Simulation summary

TPSS gives Mg2Co3Ni3C2 [P4mm] (remark: doubtful: it includes the strain energy of another functional's geometry) an energy relative to the Pmmm ordering of 5.133 meV/atom.
PBEsol+D3 predicts that Pb₂Cs₂Cl₃Br₃ [P4̄m2] (remark: doubtful: it includes the strain energy of another functional's geometry) has an energy relative to the Pmmm ordering of 5.918 meV/atom.
GGA-PBEsol predicts that CdMg₃F₈ [Amm2] has an energy relative to the Pmmm ordering of -13.60 meV/atom.
optB88-vdW gives CuNi₂Ir [Cmcm] (remark: doubtful: it includes the strain energy of another functional's geometry) an energy relative to the Pmmm ordering of -10.13 meV/atom.
GGA-PBE predicts that CdTi₂Si [Imma] (remark: doubtful: it includes the strain energy of another functional's geometry) has an energy relative to the Pmmm ordering of 2.803 meV/atom.
PET-OMat-S (machine-learned potential) predicts that Fe2CoCu [P4/mmm] has an energy relative to the Pmmm ordering of -8.887 meV/atom.
PET-MAD-S 1.6 (machine-learned potential) gives NaRb3H4 [Pmmm] (Pmm2 order) an energy relative to the Pmmm ordering of 0.000 meV/atom.
r2SCAN meta-GGA gives MgAl3B8 [C2/m] an energy relative to the Pmmm ordering of 3.996 meV/atom.
GGA-PBE predicts that Pb₃SnSSe₂Te [Pmm2] (remark: doubtful: it includes the strain energy of another functional's geometry) has an energy relative to the Pmmm ordering of 5.742 meV/atom.
SCAN predicts that AlTi [Pmm2] (remark: doubtful: it includes the strain energy of another functional's geometry) has an energy relative to the Pmmm ordering of -35.87 meV/atom.
TPSS gives RhIr [P4/mmm] (remark: doubtful: it includes the strain energy of another functional's geometry) an energy relative to the Pmmm ordering of -0.901 meV/atom.
MACE-MPA-0 (machine-learned potential) gives Ti₂CN [Pmm2] an energy relative to the Pmmm ordering of -10.72 meV/atom.
SevenNet-l3i5 (machine-learned potential) predicts that ZrGe₂SiO₈ [Amm2] has an energy relative to the Pmmm ordering of -21.53 meV/atom.
DFT-LDA gives CoNi2RhAl4 [Fmm2] (remark: doubtful: it includes the strain energy of another functional's geometry) an energy relative to the Pmmm ordering of 7.286 meV/atom.
r2SCAN meta-GGA gives GaSc₃N₄ [C2/c] an energy relative to the Pmmm ordering of 1.675 meV/atom.
GGA-PBEsol gives CsCdI2Br [Pmm2] an energy relative to the Pmmm ordering of 12.55 meV/atom.